Q: What does DFT-HSE06 give for Ti at the Al position (Ti_Al) in a-Al2HfO5 (site-averaged) (remark: this method missed its lab check; a learned potential made the glass; only 1 of 6 sites gave a value)?
A: The vertical level above valence band (charge 0 to -1) is 6.08 eV and the vertical level below conduction band (charge 0 to -1) is -0.19 eV.